{"formula": "clean (111) surface of rhodium", "case": "reaction Ru(EtCp)2 → Ru(EtCp)* + EtCp* (Ru(EtCp)2 = bis(ethylcyclopentadienyl)ruthenium) at a full inhibitor layer of aniline (bound by aniline → C6H6N* + ½ H2; 3.0 per nm²), 0.99 nm² cell", "xc": "r²SCAN+rVV10", "remark": "an unconfirmed saddle; r2SCAN+rVV10's magnetism here may be an artefact; the inhibitors move aside, over an unknown barrier", "Bader charge of the reacting Ru atom at the transition state [e]": 0.69}
{"formula": "OH-terminated monoclinic HfO₂(1̄11) (2.3 terminal and 2.3 bridging OH nm⁻²)", "case": "reaction BuSH → SBu* + H* (by S-H scission; BuSH = butanethiol), 1.31 nm² cell, gas at 10 Pa", "xc": "transition-state theory on ωB97M-V//r²SCAN+rVV10", "remark": "r2SCAN+rVV10 missed its lab check on sticking probabilities; with estimated vibrations", "log10 of the rate constant of the reaction from the adsorbed state in s⁻¹ (250 °C)": 11.3}
{"formula": "clean (110) surface of tungsten", "case": "MoCl5 adsorbed on a full inhibitor layer of butanethiol (bound by BuSH → C4H9S* + ½ H2; 6.1 per nm²), 1.48 nm² cell", "xc": "optB88-vdW//r²SCAN+rVV10", "remark": "not checked against measurements; the adsorbed precursor is ionized, so this holds only at about one per cell", "molecular adsorption energy (negative if bound) [eV]": -1.51}
{"formula": "clean (0001) surface of ruthenium", "case": "bis(cyclopentadienyl)dimethylhafnium adsorbed on a full inhibitor layer of (dimethylamino)trimethylsilane (bound by SiMe3(NMe2) → SiC5H14N* + ½ H2; 1.9 per nm²), 1.57 nm² cell, gas at 10 Pa", "xc": "transition-state theory on r²SCAN+rVV10", "remark": "not checked against measurements; with estimated vibrations", "log10 of the equilibrium fractional coverage by the intact molecule, ignoring reactions (250 °C)": -8.8}
{"formula": "a-Ta₂O₅ (4.7 OH/nm²)", "case": "reaction Ru(tmm)(CO)3 → Ru(tmm)(CO)2* + CO (Ru(tmm)(CO)3 = tricarbonyl(trimethylenemethane)ruthenium) at a full inhibitor layer of butylphosphonic acid (bound by BuPO3H2 + OH* → PC4H10O3* + H2O; 4.7 per nm²), 1.27 nm² cell, gas at 10 Pa", "xc": "transition-state theory on optB88-vdW//r²SCAN+rVV10", "remark": "not checked against measurements; a structure isn't fully relaxed; from a constrained structure, not a true saddle; one patch of a glass that a learned potential made; other bonds change too; the final products' energy is unknown; the inhibitors move aside, over an unknown barrier; the slab has a lower form; with estimated vibrations", "log10 of the net rate per site in s⁻¹, ignoring competing reactions (150 °C)": -109.8, "log10 of the net rate per site in s⁻¹, ignoring competing reactions (250 °C)": -89.0, "log10 of the net rate per site in s⁻¹, ignoring competing reactions (350 °C)": -74.8}
{"formula": "bare Cu(111)", "case": "reaction C4H9S* + H2 → Et2S + H* at a full inhibitor layer of diethyl sulfide (bound by Et2S → C4H9S* + ½ H2; 2.7 per nm²), 1.48 nm² cell", "xc": "rev-vdW-DF2//r²SCAN+rVV10", "remark": "r2SCAN+rVV10 missed its lab check on layers' densities and losses", "transition-state energy (relative to the separated reactants) [eV]": 0.64, "largest barrier from a minimum on the path itself [eV]": 0.69, "reaction energy (from the separated reactants to the adsorbed products) [eV]": -0.88}
{"formula": "methylated amorphous SiO2 (a model of SiOCH), with 2.8 Si-CH3 and 1.4 OH per nm²", "case": "tris(dimethylamino)silane adsorbed on a full inhibitor layer of (dimethylamino)trimethylsilane (bound by SiMe3(NMe2) + H* → SiC3H9* + C2H7N; 0.7 per nm²), 1.45 nm² cell", "xc": "r²SCAN+rVV10", "remark": "not checked against measurements; one patch of a glass that a learned potential made; the slab may have a lower form", "molecular adsorption energy (negative if bound) [eV]": -0.74}
{"formula": "TiN (100), bare", "case": "reaction Mo(CO)6 → Mo(CO)5* + CO* at a full inhibitor layer of hexanethiol (bound by HexSH → C6H13S* + ½ H2; 5.6 per nm²), less one molecule per cell,, 1.78 nm² cell", "xc": "r²SCAN+rVV10", "remark": "not checked against measurements; from a constrained structure, not a true saddle", "transition-state energy (relative to the separated reactants) [eV]": 5.66, "activation barrier (from the adsorbed state) [eV]": 6.21, "shift of the transition-state energy by the inhibitor (inhibited less uninhibited surface, each at its best site) [eV]": 6.75}
{"formula": "clean (110) surface of molybdenum", "case": "reaction InCp → C5H4In* + H* (by C-H scission; InCp = (cyclopentadienyl)indium) at a full inhibitor layer of (dimethylamino)trimethylsilane (bound by SiMe3(NMe2) → SiC5H14N* + ½ H2; 2.0 per nm²), 1.54 nm² cell", "xc": "r²SCAN+rVV10", "remark": "the inhibitors move aside, over an unknown barrier", "Bader charge of the reacting Mo atom at the transition state [e]": 0.27, "Bader charge of the reacting C atom at the transition state [e]": -0.39, "Bader charge of the reacting H atom at the transition state [e]": -0.14}
{"formula": "a-MoO₃ with 4.1 OH/nm² (Mo native oxide model)", "case": "reaction [C2H5O]* + MoO2Cl2 → Cl* + [C2H5O]MoO2Cl at a full inhibitor layer of ethanol (bound by EtOH + OH* → C2H5O* + H2O; 3.4 per nm²), less one molecule per cell,, 1.46 nm² cell", "xc": "HSE06-D3(BJ)//r²SCAN+rVV10", "remark": "not checked against measurements; one patch of a glass that a learned potential made", "reaction energy (from the separated reactants to the separated products) [eV]": 0.19}
{"formula": "NH₂/NH-terminated amorphous Si₃N₄ (4.3 NH₂/nm², 4.3 NH/nm²)", "case": "reaction N-[C6H12BO2]* + Ru(EtCp)2 → N-Ru(EtCp)* + [C6H12BO2]EtCp (Ru(EtCp)2 = bis(ethylcyclopentadienyl)ruthenium) at a full inhibitor layer of pinacolborane (bound by HBpin + H* → BC6H12O2* + H2; 1.7 per nm²), less one molecule per cell,, 1.16 nm² cell, gas at 10 Pa", "xc": "transition-state theory on optB88-vdW//r²SCAN+rVV10", "remark": "not checked against measurements; from a constrained structure, not a true saddle; its edge-sharing tetrahedra may be unusually reactive; one patch of a glass that a learned potential made; the slab has a lower form; with estimated vibrations", "log10 of the rate constant of the reaction from the adsorbed state in s⁻¹ (250 °C)": -44.9}
{"formula": "amorphous Al2O3 with 7.2 OH per nm²", "case": "reaction O-H* + MoF6 → O-MoF5* + HF at a full inhibitor layer of butylphosphonic acid (bound by BuPO3H2 + OH* → PC4H10O3* + H2O; 5.4 per nm²), 1.11 nm² cell", "xc": "r²SCAN+rVV10", "remark": "not checked against measurements; from a constrained structure, not a true saddle; one patch of a glass that a learned potential made; the reference layer relaxed to a lower form; the slab has a lower form", "shift of the transition-state energy by the inhibitor (inhibited less uninhibited surface, each at its best site) [eV]": 5.18}